r²SCAN predicts that interstitial O in alpha-quartz SiO2 in P3221 (charge -2) has a Bader effective charge of an individual Si atom at a distance of 2.8 Å from the defect center of 3.22 e, a Bader effective charge of an individual O atom at a distance of 3.0 Å from the defect center of -1.61 e, a Bader effective charge of an individual Si atom at a distance of 3.0 Å from the defect center of 3.22 e, a 3-atom average of the O net atomic charge (Bader) at 3.1 Å from the defect center of -1.61 e, a Bader effective charge of an individual Si atom at a distance of 3.3 Å from the defect center of 3.23 e and a Bader effective charge of an individual O atom at a distance of 3.4 Å from the defect center of -1.62 e.

r²SCAN on r²SCAN+rVV10 geometries gives a surface Si atom (bonded to 3 Co and Si, and to I of the adsorbate; level with the adsorbate-free surface's top heavy atom; one of 2 alike) beside reacted SiH2I2 (split into SiH2 (on Co and Si) and 2 × I (on Co and Si)) on (111)-oriented CoSi2 with a bare surface ending in the atomic planes Si, Co, Si (coverage 0.91 per nm²) (remark: other products may be lower) a net Bader charge of the silicon atom in the ground state of 0.59 e and a Bader charge on Si in the core-hole state, including the charge of the hole of -0.28 e.

r²SCAN predicts that the (O_N–P_Si) defect complex in β-silicon nitride (charge -2, on the N site with 3 Si at 1.73 Å, atom: Si with 1 O at 1.63 Å and 3 N at 1.73 to 1.75 Å, 1.6 Å from the defect) has a net Bader charge on Si in the ground state of 3.12 e and a Δq_Bader(Si) relative to the pristine bulk of 0.04 e.

r²SCAN on r²SCAN+rVV10 geometries predicts that a surface Si atom (bonded to H and 2 Si, and to Ga of the adsorbate; 0.1 Å above the adsorbate-free surface's top heavy atom) beside reacted GaCl3 (inserted into a surface Si-Si bond) on (2×1)-reconstructed Si(100) surface with each dimer atom capped by one H (coverage 0.85 per nm²) (remark: other products may be lower) has a net Bader charge of the silicon atom in the ground state of 0.51 e and a Bader charge on Si in the core-hole state, including the charge of the hole of -0.56 e.

r²SCAN on r²SCAN+rVV10 geometries predicts that a surface Si atom (bonded to 4 C; 1.5 Å below the surface's top heavy atom; one of 8 alike) of bare 4H-SiC(11-20) has a net Bader charge of the silicon atom in the ground state of 2.77 e, a Bader charge on Si in the core-hole state, including the charge of the hole of 1.78 e and a spread of the Si 2p3/2 initial-state shifts across like atoms (highest minus lowest) of 0.17 eV.

r²SCAN predicts that the point defect Va_Si in sinoite (disilicon dinitride oxide) (charge -4) has a Bader effective charge of an individual Si atom at a distance of 0.5 Å from the defect center of 3.13 e, a Bader effective charge of an individual N atom at a distance of 1.2 Å from the defect center of -2.23 e, a Bader effective charge of an individual O atom at a distance of 1.9 Å from the defect center of -1.62 e, a Bader effective charge of an individual N atom at a distance of 1.9 Å from the defect center of -2.30 e, a Bader effective charge of an individual O atom at a distance of 2.1 Å from the defect center of -1.64 e and a Bader effective charge of an individual N atom at a distance of 2.7 Å from the defect center of -2.22 e.

r²SCAN on r²SCAN+rVV10 geometries predicts that a Si atom (bonded to 4 F, and to Si of the surface) of intact adsorbed SiF4 on bare (001) surface of C54-TiSi2 (coverage 0.64 per nm²) (remark: the thin slab distorts; the surface is metastable, as it has a lower form; a bond of the surface opens) has a net Bader charge of the silicon atom in the ground state of 2.38 e, a Bader charge on Si in the core-hole state, including the charge of the hole of 2.16 e and a number of electrons gained by the adsorbate on core-hole formation from Bader analysis, which overestimates the charge transfer of 0.92.